Calculated properties

compound	case	method	remark	Mn share of the CB edge [%]	conduction-band-edge spin splitting ΔEc (minority − majority) [eV]
4H-SiC (P63mc) with Mn on 2.78% of the Si sites (1.3×10²¹ cm⁻³)	periodic array of neutral dopants, site beside 4 C (quasi-cubic), at the undoped r2SCAN lattice, site symmetry 3m, no spin-orbit coupling	HSE06 on r2SCAN geometries	not checked against measurements; another form is close in energy, and other methods may prefer it	14	-0.168